harmonic transition-state theory on r²SCAN+rVV10//rev-vdW-DF2 gives the reaction SiH3SiH2* → SiH3* + SiH2* on Ru(0001) (remark: the same calculation in rev-vdW-DF2 missed its lab check on barriers; an adsorbate has partly split) a log10 of the forward rate constant in s⁻¹ (200 °C) of 9.0, a log10 of the forward rate constant in s⁻¹ (300 °C) of 9.7 and a log10 of the forward rate constant in s⁻¹ (400 °C) of 10.1.
harmonic transition-state theory on r²SCAN+rVV10//rev-vdW-DF2 predicts that the dissociation of adsorbed CH₂NH into adsorbed CH₂ and NH on the Al-terminated Al₃Ti(110) surface (remark: the same calculation in rev-vdW-DF2 missed its lab check on barriers) has a log10 of the forward rate constant in s⁻¹ (200 °C) of 4.2, a log10 of the forward rate constant in s⁻¹ (300 °C) of 5.8, a log10 of the forward rate constant in s⁻¹ (400 °C) of 7.0, a log10 of the backward rate constant in s⁻¹ (300 °C, per site at unit coverages) of -6.1 and a log10 of the reaction probability per collision from the gas (300 °C) of 0.0.
harmonic transition-state theory on RPBE//rev-vdW-DF2 predicts that dissociation of adsorbed CH₂NH into CH₂N* and H* on Si-terminated CoSi₂(111) has a log10 of the forward rate constant in s⁻¹ (200 °C) of -0.2, a log10 of the forward rate constant in s⁻¹ (300 °C) of 2.2, a log10 of the forward rate constant in s⁻¹ (400 °C) of 3.9, a log10 of the backward rate constant in s⁻¹ (300 °C, per site at unit coverages) of 0.9 and a log10 of the reaction probability per collision from the gas (300 °C) of -8.6.
harmonic transition-state theory on r²SCAN+rVV10//rev-vdW-DF2 predicts that C₂H₂_ad → 2 CH_ad on Cu(111) (remark: the same calculation in rev-vdW-DF2 missed its lab check on barriers; the saddle has no imaginary mode on a rigid slab) has a log10 of the forward rate constant in s⁻¹ (200 °C) of -9.3, a log10 of the forward rate constant in s⁻¹ (300 °C) of -5.4, a log10 of the forward rate constant in s⁻¹ (400 °C) of -2.6, a log10 of the backward rate constant in s⁻¹ (300 °C, per site at unit coverages) of 10.4 and a log10 of the reaction probability per collision from the gas (300 °C) of -5.7.